Formula & Theory & Remark & Result \\
\hline
cubic CsPbBr$_{3}$(100) on a monoclinic Ga$_{2}$O$_{3}$(100) substrate & r²SCAN+rVV10 & - & W$_{sep}$ 0.482 J/m2; minimum interfacial distance 2.83 angstrom; interface dipole potential -0.295 eV \\
Fm-3m Rb2PbCl6(111) on P63/mmc MoTe2(0001) & r²SCAN+rVV10 & - & W$_{sep}$ 0.288 J/m2; minimum interfacial distance 3.76 angstrom; interface dipole potential 0.787 eV \\
Fm-3m TiN(100) on Pnma SrCaSi(100) & r²SCAN+rVV10 & this method failed a lab check: work of separation & W$_{sep}$ 0.659 J/m2 \\
C2/m Ni3Sn4(20-1) on Pnma Pt2Ge3(100) & r²SCAN+rVV10 & - & W$_{sep}$ 2.20 J/m2; minimum interfacial distance 2.39 angstrom; Φ(Ni$_{3}$Sn$_{4}$) − Φ(Pt$_{2}$Ge$_{3}$) -0.154 eV \\
tetragonal Ga$_{2}$AsP(100) [zincblende (110)] on a cubic BAs(110) substrate & r²SCAN+rVV10 & - & W$_{sep}$ 1.33 J/m2; minimum interfacial distance 1.98 angstrom; interface dipole potential -0.473 eV \\
Fm-3m ScSe(100) on I4/mmm Sr2TiO4(001) & r²SCAN+rVV10 & this method failed a lab check: work of separation & W$_{sep}$ 1.76 J/m2 \\
bcc Na(100) on a tetragonal Ta$_{2}$Ni(110) substrate & r²SCAN+rVV10 & - & W$_{sep}$ 1.62 J/m2; minimum interfacial distance 3.08 angstrom; Φ(Na) − Φ(Ta$_{2}$Ni) -1.30 eV \\
TiSi$_{2}$(010) [Cmcm] on a cubic RbF(100) substrate & r²SCAN+rVV10 & this method failed a lab check: work of separation & W$_{sep}$ 0.440 J/m2 \\